Calculated properties

When SiCl₂⁻ formation through loss of neutral SH in DEA to gaseous SiCl₂(SH) is calculated with CCSD(T)//ωB97X-D3(BJ) (remark: not checked against measurements), the thermochemical threshold at 0 K is 0.80 eV.

When the reaction CHF=CF(g) + e⁻ → C₂F₂⁺(g) + H⁻(g) + e⁻ (parent molecule: 1,2-difluorovinyl radical) is calculated with r²SCAN-D4//ωB97X-D3(BJ) (remark: not checked against measurements), the thermochemical threshold at 0 K is 12.98 eV.

We ran PBE0-D3(BJ)//ωB97X-D3(BJ) on the gas-phase dissociative electron attachment e⁻ + MnMe(CO) → MnMe⁻ + CO (remark: not checked against measurements; a structure keeps a stray imaginary mode) and found that its thermochemical threshold at 0 K is 0.18 eV.

When the gas-phase dissociative ionization e⁻ + ZrCl3(OtBu) → ZrCl3 + OtBu⁺ (rearranged) + 2 e⁻ is calculated with PBE0-D3(BJ)//ωB97X-D3(BJ) (remark: not checked against measurements), the thermochemical threshold at 0 K is 10.93 eV.